DFT results

W_Ni substitutional defect at the (011) twin boundary of MnP-type NiSi, 1.51 solute atoms per nm²; r2SCAN (remark: not checked against measurements); E_seg (best site, relative to the matching site in bulk NiSi, negative if bound) -0.16 eV